Calculated properties

CH3CH adsorbed on Ru(0001) by rev-vdW-DF2 => q$_{Bader}$(ads) -0.37 e, adsorption-induced work function shift Δφ for a surface area of 1.02 nm² per adsorbate -0.43 eV, top harmonic vibrational frequency of the adsorbed species 3008 cm-1
C$_{2}$H$_{4}$ adsorbed on Mo(110) with an O precoverage of 8.0 nm⁻², 1.12 nm² cell by rev-vdW-DF2 => q$_{Bader}$(ads) -0.55 e, Δφ on adsorption -0.32 eV, top harmonic vibrational frequency of the adsorbed species 3018 cm-1